{"compound": "AlMe3 adsorbed on hydroxylated bixbyite Y2O3(111), with 3.1 bridging OH per nm²", "system": "associative (non-dissociative) adsorption at 0.52 nm⁻²", "method": "r2SCAN+rVV10", "d_min(C_ads-Y_surf) [angstrom]": 2.84, "d_min(Al_ads-O_surf) [angstrom]": 1.80, "largest change in Al–C bond distance upon adsorption [angstrom]": 0.101}